- α-cristobalite SiO2(101) surface with 4.9 single silanol groups per nm², C atom (in C8H21HfN2S; bonded to 3 H and C; one of 4 alike) of the adsorbed product of the step O-Hf(NEt2)3* + H2S → O-Hf(NEt2)2(SH)* + HNEt2 (earlier: Hf(NEt2)4 binds at O-H and loses NEt2 as HNEt2), at a coverage of 0.61/nm²: HSE06 ΔSCF on r2SCAN+rVV10 geometries (remark: not checked against measurements; the product may have lower forms) core-level C 1s binding-energy shift (relative to C bonded to 3 H and C in gaseous Hf(NEt2)4) -0.16 eV
- Pca2₁ Hf0.5Zr0.5O2, film orientation (101), biaxial strain -2%, one Hf16Zr16O64 SQS, switching path: uniform, polar ↔ spacer layer swap: r2SCAN+rVV10 (remark: this method missed its lab check; real films switch at far lower fields) ideal coercive field from the steepest point of the switching energy profile, forward 10.9 MV/cm, E_c (intrinsic, max. path slope, backward) 12.3 MV/cm